{"formula": "Ag2InSbS4", "sg": "Pmn21", "xc": "r2SCAN+rVV10", "∂Eg/∂p [meV/GPa]": -69.2, "computed band-gap deformation potential dE_g/d ln V [eV]": 2.71, "bulk modulus B [GPa]": 39.1}